Q: What does DD-RSH-CAM give for a gadolinium dopant on a germanium site in zinc-blende GeSi (space group No. 216)?
A: The distance from the Gd atom to its nearest neighbour, Si (charge +1) is 2.73 Å, the displacement of the Gd atom from the lattice site (charge +1) is 1.18 Å, the distance from the Gd atom to its nearest neighbour, Si (charge 0) is 2.73 Å, the displacement of the Gd atom from the lattice site (charge 0) is 1.14 Å, the distance from the Gd atom to its nearest neighbour, Si (charge -1) is 2.74 Å and the displacement of the Gd atom from the lattice site (charge -1) is 1.11 Å.